According to r2SCAN on HSE06 geometries, the Zr–Mg complex (Zr_In–Mg_In) in bixbyite In2O3 (charge +1, spin 1/2, on the In site with 6 O at a mean 2.18 Å and the In site with 6 O at a mean 2.19 Å, about C1 symmetry, nucleus: In with 6 O at 2.12 to 2.32 Å, 4.82 Å from the atom with the most spin) (remark: the isotropic part lacks core polarization) has an isotropic ¹¹⁵In hyperfine coupling a of -79.7 MHz and an axial ¹¹⁵In hyperfine coupling b (A∥ = a + 2b) of 1.99 MHz. At the PBEsol on HSE06 geometries level, the vacancy–Mg complex (V_P–Mg_In) in InP (charge +1, spin 1/2, about C3v symmetry, nucleus: In with 3 P at 2.52 Å, with the most spin, mean of 3 alike) (remark: this charge is never the stable one; the isotropic part lacks core polarization) shows an isotropic ¹¹⁵In hyperfine coupling a of 192 MHz and an axial ¹¹⁵In hyperfine coupling b (A∥ = a + 2b) of 48.6 MHz. At the DFT-HSE06 level, the vacancy–In complex (V_N–In_Ga) in GaN (charge 0, spin 1/2, about Cs symmetry, nucleus: In with 3 N at 2.15 to 2.20 Å, part of the defect, 2.86 Å from the atom with the most spin) (remark: the isotropic part lacks core polarization) shows an isotropic ¹¹⁵In hyperfine coupling a of 53.9 MHz and an axial ¹¹⁵In hyperfine coupling b (A∥ = a + 2b) of 41.9 MHz.